LaHO2 (space group P21/m) by PET-MAD-S 1.6 (machine-learned potential) -> mean atomic volume 13.4 A^3/atom
Ba3Hf3Al2P2 (space group P-4m2) by SevenNet-l3i5 (machine-learned potential) (remark: doubtful: it relaxed to a cell whose proportions differ from the given one's by over 8%) -> lowest optical-branch frequency at the BZ center (negative for an imaginary mode) -72.04 cm-1
Sr2HfZrO6 (space group I4/m) by HSE06@PBE -> calculated E_gap 5.65 eV
ordered Sc0.75In0.25N (space group #12), external pressure of 4.5 GPa by DFT (PBE) -> calculated minimum direct energy gap 1.432 eV
α-aluminum phosphate, under +4.5% shear between [0001] and [11-20] by DFT (PBE) -> ⟨d_NN⟩ 1.572 Å, shortest P–X distance (X in the first shell) 1.533 Å, longest P–neighbour distance in the first coordination sphere 1.544 Å
barium hexaboride (space group #221) by DFT (PBE) -> heat of formation -0.41 eV atom⁻¹; vs experiment: formation enthalpy -79.6 kcal/mol (298 K)
MgTe (space group F-43m) by DFT (PBE) (remark: without LO-TO splitting) -> maximum zone-center phonon frequency (no LO-TO splitting) 248 cm-1; vs experiment: MgTe (phase not stated): zone-centre TO phonon 235 cm⁻¹ (300 K, Raman spectroscopy)
SrSb2Fe2O7 (space group #155) by PBE+U -> net magnetization 0.00 μB per atom